Relaxed structures from a DFT study of the reaction Ru(CH2CHCHCH2)(PhEt)* → Ru(cyclo[C(CH2CH2)CHCHCHCHCH])(CH2CHCHCH2)* + H* on Ru(10-15) precovered with 5.9 O per nm²

They can include metastable forms and reference structures, such as a clean host or a free molecule. Learned potentials proposed many of the starting structures, and made any amorphous part.

A slab (O10Ru100), relaxed in rev-vdW-DF2 with the first 50 atoms held:
110
Lattice="14.2115 0 0 -6.4626 11.9131 0 0 0 25" pbc="T T F"
Ru 7.378 0.919 6
Ru 6.086 3.301 6
Ru 4.793 5.684 6
Ru 3.501 8.067 6
Ru 2.208 10.449 6
Ru 0.273 0.148 6.134
Ru -1.02 2.53 6.134
Ru -2.312 4.913 6.134
Ru -3.605 7.296 6.134
Ru -4.897 9.678 6.134
Ru 4.793 1.058 6.803
Ru 3.501 3.441 6.803
Ru 2.208 5.824 6.803
Ru 0.916 8.206 6.803
Ru -0.377 10.589 6.803
Ru 11.899 0.287 6.937
Ru 10.607 2.67 6.937
Ru 9.314 5.053 6.937
Ru 8.022 7.435 6.937
Ru 6.729 9.818 6.937
Ru 2.208 1.198 7.607
Ru 0.916 3.581 7.607
Ru -0.377 5.963 7.607
Ru -1.669 8.346 7.607
Ru -2.962 10.729 7.607
Ru 9.314 0.427 7.741
Ru 8.022 2.81 7.741
Ru 6.729 5.192 7.741
Ru 5.437 7.575 7.741
Ru 4.144 9.957 7.741
Ru -0.377 1.338 8.411
Ru -1.669 3.72 8.411
Ru -2.962 6.103 8.411
Ru -4.254 8.485 8.411
Ru -5.547 10.868 8.411
Ru 6.729 0.567 8.544
Ru 5.437 2.949 8.544
Ru 4.144 5.332 8.544
Ru 2.852 7.714 8.544
Ru 1.559 10.097 8.544
Ru 11.25 1.477 9.214
Ru 9.957 3.86 9.214
Ru 8.665 6.242 9.214
Ru 7.372 8.625 9.214
Ru 6.08 11.008 9.214
Ru 4.144 0.706 9.348
Ru 2.852 3.089 9.348
Ru 1.559 5.471 9.348
Ru 0.267 7.854 9.348
Ru -1.026 10.237 9.348
Ru 8.691 1.624 10.032
Ru 7.374 3.999 10.002
Ru 6.088 6.385 10.017
Ru 4.807 8.783 10.025
Ru 3.478 11.134 9.982
Ru 1.57 0.852 10.139
Ru 0.278 3.226 10.119
Ru -1.034 5.635 10.144
Ru -2.328 7.97 10.11
Ru -3.602 10.383 10.124
Ru 6.072 1.758 10.793
Ru 4.786 4.14 10.787
Ru 3.49 6.52 10.796
Ru 2.185 8.901 10.823
Ru 0.901 11.275 10.823
Ru 13.191 0.988 10.927
Ru 11.886 3.338 10.926
Ru 10.588 5.738 10.919
Ru 9.291 8.14 10.924
Ru 7.983 10.514 10.927
Ru 3.468 1.88 11.629
Ru 2.179 4.272 11.621
Ru 0.905 6.641 11.628
Ru -1.696 11.453 11.618
Ru 9.29 3.489 11.744
Ru 7.97 5.871 11.746
Ru 6.707 8.25 11.741
Ru -0.355 9.052 11.652
Ru 10.598 1.175 11.76
Ru 5.488 10.636 11.777
Ru -0.382 4.436 12.297
Ru -3.012 9.198 12.345
Ru 0.953 2.104 12.366
Ru -4.203 11.539 12.369
Ru 7.958 1.296 12.467
Ru 6.708 3.644 12.46
Ru 5.416 6.022 12.464
Ru -1.709 6.724 12.455
Ru 4.131 8.349 12.468
Ru 2.795 10.767 12.519
Ru 12.55 2.284 13.132
Ru 11.255 4.449 13.13
Ru 9.77 6.986 13.143
Ru 8.72 9.294 13.116
O 4.435 11.655 13.17
Ru 7.468 11.728 13.175
Ru 5.483 1.452 13.344
Ru 4.187 3.809 13.336
Ru 2.909 6.186 13.343
O -1.425 8.523 13.28
Ru 1.672 8.593 13.367
Ru 0.36 11.014 13.364
O -0.031 1.63 14.035
O -2.897 6.196 14.07
O -5.093 10.987 14.079
O 6.099 0.24 14.707
O 4.74 2.578 14.694
O 3.428 4.937 14.688
O 2.215 7.352 14.707
O 0.976 9.779 14.697
